First-principles data

Al3B2Ru4 in P4/mmm, V_B (q = 0), calculated in a cell of 36 atoms / hybrid DFT (HSE06) / density of states within about 0.4 eV of the Fermi energy: 0.265 states/eV per atom